First-principles data

- gas-phase dissociative ionization e⁻ + Hf(NHMe)(OMe)3 → Hf(OMe)3 + NHMe⁺ (rearranged) + 2 e⁻: ωB97M-V//ωB97X-D3(BJ) (remark: not checked against measurements) thermochemical reaction threshold ΔE(0 K) 10.13 eV
- the gas-phase dissociative ionization e⁻ + SiCl3Br → SiCl3 + Br⁺ + 2 e⁻: CCSD(T)//ωB97X-D3(BJ) (remark: not checked against measurements) thermochemical reaction threshold ΔE(0 K) 15.59 eV